Simulation summary

PBEsol + SOC predicts that rock-salt ThC (Fm-3m) has a median phonon energy weighted by contribution to the resistivity at 77 K of 16 meV.

r2SCAN meta-GGA predicts that Gd₃Sb₅O₁₂ (No. 217) has a max. phonon frequency of 705 cm-1, a highest zone-center longitudinal optical phonon frequency of 690 cm-1, a phonon band center of 301 cm-1, a Debye temperature from the mean lattice vibrational frequency of 578 K, a widest gap in the phonon density of states of 16 cm-1 and a zero-point energy of 56.0 meV atom⁻¹.